amorphous InGaZnO4 of low density (4.75 g/cm³), O atom (neighbours Ga at 1.88 Å (which has 4 O), Ga at 1.91 Å (4 O), In at 2.29 Å (5 O); 2.28 Å from the defect) at an O vacancy (charge +2; the missing O was bonded to 2 In and 1 Ga; nearest metals In at 1.9 Å, In at 2.5 Å, Ga at 2.7 Å, Ga at 3.4 Å and In at 3.8 Å), 1 eV broadening, energy scale calibrated to ZnO's measured peak
functional: r2SCAN with a full core hole
remark: such values missed their lab check; a learned potential made the glass
O K-edge onset energy (σ = 0.25 Mb): 531.63 eV
spectral centroid Ec of the oxygen K-edge absorption in the range 528 to 548 eV: 538.10 eV
energy position of peak 1 of 3 in the O K-edge X-ray absorption near-edge structure: 532.7 eV
energy position of oxygen K-edge XANES peak 2 of 3: 534.4 eV
photon energy at the 3rd of 3 O K-edge absorption maxima: 537.9 eV